DFT results

Al3SbAs2 (P3m1) was studied in SevenNet-0 (machine-learned potential), where its heat of formation equals -0.37 eV atom⁻¹.